Simulation summary

Formula  Symmetry  System  Theory  Ionization potential [eV]
perovskite barium zirconium trisulfide  Pnma, #62  (001) facet, d<sub>slab</sub> = 10.4 Å  HSE06@PBE  6.41
GeSi5  P3m1  (11-20) surface, 7.8 Å film, hydrogen-capped  PBE  4.73